1. TiSi2(001) (Strukturbericht C54, clean surface), Mo atom (in ClMoO2; bonded to 2 O and Cl, and to 2 Si and Ti of the surface) of reacted MoO2Cl2 (split into ClMoO2 (on Si and Ti) and Cl (on Ti)), θ = 0.64 nm⁻²: r2SCAN+rVV10 (remark: the thin slab distorts; the surface is metastable, as it has a lower form; other products may be lower) Mo-O bond length (min) 1.85 Å, length of the longest molybdenum–oxygen bond 1.97 Å, Mo–Cl bond length 2.42 Å, length of the shortest bond from molybdenum to surface silicon 2.34 Å, length of the longest bond from molybdenum to surface silicon 2.54 Å, adsorbate–surface Mo–Ti bond length 3.13 Å
2. α-quartz silicon dioxide (P3_221, no. 154), point defect Re_Si, total spin moment of 2 μB in the +1 charge state and 1 μB in the 0 charge state: HISS (remark: such values missed their lab check) vertical emission energy for recombination of a conduction band electron with the defect in charge state +1 2.99 eV, vertical optical ionization energy, electron to the conduction band, initial charge state 0 5.95 eV, photon energy of vertical emission on hole capture at charge 0, if radiative 3.03 eV, vertical photoionisation energy for hole release from charge state +1 5.98 eV